Computed values

Within ωB97M-V/C-PCM//B3LYP-D4, Si–O bond rupture in Si(OH)2F-OH on reaction with H3PO4 in aqueous medium (1 M etchant, 3 more waters treated explicitly, associative channel) (remark: this method missed its lab check) is found to have a free-energy difference at 25 °C (first intermediate, an adduct, minus separated reactants) of 12.4 kJ/mol. the aqueous cleavage of the Si-H bond of SiH(CH3)2-H (a cluster model of hydrogen-rich SiC or SiCO) by F⁻ (1 M etchant, 3 more waters treated explicitly, associative channel) was studied in PBE0-D3(BJ)/SMD//B3LYP-D4 (remark: this method missed its lab check; a structure keeps a stray imaginary mode), where its free-energy difference at 25 °C (first intermediate, an adduct, minus separated reactants) equals 89.0 kJ/mol.